DFT results

Formula & Space group & Method & Remark & Result \\
\hline
triclinic C12H18N2O4 & P-1, #2 & r²SCAN+rVV10 & - & occupation n_2p per C atom 2.8; band center ε_2p − E_VBM of occupied C states -5.11 eV; occupation n_1s per H atom 0.7; band center ε_1s − E_VBM of occupied H states -5.64 eV; occupation n_2p per O atom 4.7; band center ε_2p − E_VBM of occupied O states -2.93 eV \\
tetragonal MgW4O12 & P-42m, #111 & hybrid DFT (HSE06) & - & largest unsigned sphere-projected magnetic moment among tungsten sites 0.13 μ_B \\
tetragonal NbAuZn & I4mm, #107 & DFT (r2SCAN) & - & hyperbolic bandwidth 0.00 eV; mean imaginary part of the interband dielectric function from 800 to 2500 nm 40 \\
tetragonal AgCd2InSe4 & I-42m, #121 & r²SCAN+rVV10 & - & magnitude of the In quadrupole coupling constant 10.7 MHz; position of the highest-frequency peak in the indium NQR spectrum 1.79 MHz; selenium electric field gradient (Vzz) 11.6 ×10²¹ V/m²; ηQ(Se) 0.68 \\
Ba2La2Mg2TiWO12 & P-3m1 & DFT (r2SCAN) & - & ΔE_hull 45 meV per atom; cohesive energy (E_coh) 6.35 eV per atom; crystallographic density Dx 6.73 g/cm³; ΔHf (incl. SOC) -3.241 eV per atom \\
triclinic CsPu(SO4)2 & P-1, #2 & DFT (r2SCAN) & - & formation energy -2.16 eV per atom \\
Tl2CeS3 & C2/m & hybrid DFT (HSE06) & - & calculated band gap 1.16 eV \\
cubic MoCr2 & Fd-3m, #227 & DFT (r2SCAN) & - & bulk modulus B0 273 GPa \\
CsRbFe2Br8 & P-1 & r²SCAN+U+rVV10 & - & occupation n_4p per Br atom 5.5; band center ε_4p − E_VBM of occupied Br states -1.24 eV \\
MgSn3Te4 & P4/mmm & r²SCAN+rVV10 & - & absorption cross section per unit volume of a small sphere in water from 400 to 700 nm 11 μm²/μm³; absorption cross section per unit volume of a small sphere in water from 700 to 1350 nm 1.8 μm²/μm³ \\
monoclinic Ba3Rh4In2 & C2/m, #12 & DFT (r2SCAN) & metallic, and in good metals electrons carry most of the heat & B/G 2.98; longitudinal speed of sound 3.42 km s⁻¹; transverse speed of sound 1.64 km s⁻¹; average sound velocity 1.85 km s⁻¹; Debye temp. 186 K; κ_min 0.42 W/(m·K) \\
Cs2PdH2 & Pnnm & hybrid DFT (HSE06) & - & calculated band gap 2.30 eV \\
tetragonal Tl2HgVCl6 & I4/m, #87 & hybrid DFT (HSE06) & - & calculated direct gap Eg^dir 1.90 eV; calculated band gap with SOC 1.82 eV \\
monoclinic Sr2GaNbO6 & C2/m, #12 & r²SCAN shifted to the HSE06 gap & - & energy at which direct absorption first reaches 1 per micrometre 5.11 eV; calculated blueshift of the absorption onset from the bandgap 0.15 eV; energy at which direct absorption first reaches 10 per micrometre 5.52 eV; direct absorption coefficient at 589 nm 0.00 per μm; theoretical maximum power conversion efficiency of a 0.5 μm thick solar cell from direct absorption 0.0 % \\
trigonal Pa(SO4)2I & P-3m1, #164 & DFT (r2SCAN) & - & electron effective mass for density of states calculations 7.6 m_0; effective density of states for electrons at T = 300 K 5.2e+20 per cm³; ΔE to next CB 0.05 eV; hole mass 6.7 m_0; m*_DOS,h 9.9 m_0; hole effective density of states (Nv) at 300 K 7.9e+20 per cm³ \\
triclinic C12H20Cl2ORuS & P-1, #2 & r²SCAN+rVV10 & - & electron band mass 6.10 m_0 \\
monoclinic FrCuCrTe3 & P2_1/m, #11 & r²SCAN+rVV10 & - & calculated band gap 0.00 eV \\
monoclinic Y4FeAu & C2/c, #15 & DFT (r2SCAN) & - & elastic modulus c11 91.9 GPa; elastic modulus c12 19.0 GPa; elastic modulus c13 26.2 GPa; elastic modulus c22 79.7 GPa; elastic modulus c23 36.9 GPa; elastic modulus c33 111 GPa \\
rhombohedral LiPbF3 & R3c, #161 & DFT (r2SCAN) & - & ⟨q_Bader⟩(Li) 0.91 e; ⟨q_Bader⟩(Pb) 1.60 e; ⟨q_Bader⟩(F) -0.84 e \\
orthorhombic Sc3AgC & Imma, #74 & DFT (r2SCAN) & - & DOS at the Fermi level 0.96 per eV per atom \\
monoclinic Sc4Ti2Si3C3 & C2/c, #15 & DFT (r2SCAN) & - & titanium electric field gradient (Vzz) 1.23 ×10²¹ V/m²; ηQ(Ti) 0.07; magnitude of the Ti quadrupole coupling constant 7.33 MHz; position of the highest-frequency peak in the titanium NQR spectrum 1.57 MHz \\
monoclinic Rb3Ac2BiSe6 & C2/m, #12 & r²SCAN+rVV10 & - & atomic volume 34.5 Å³ per atom \\
orthorhombic Ca2RhPtZn & Imm2, #44 & DFT (r2SCAN) & metallic, and in good metals electrons carry most of the heat & B/G 2.40; longitudinal speed of sound 4.28 km s⁻¹; transverse speed of sound 2.22 km s⁻¹; average sound velocity 2.48 km s⁻¹; Debye temp. 270 K; κ_min 0.65 W/(m·K) \\
tetragonal Mn2Sb & P4/nmm & DFT (r2SCAN) & - & antimony electric field gradient (Vzz) -1.38 ×10²¹ V/m²; ηQ(Sb) 0.00; magnitude of the Sb quadrupole coupling constant 18.1 MHz; position of the highest-frequency peak in the antimony NQR spectrum 5.44 MHz \\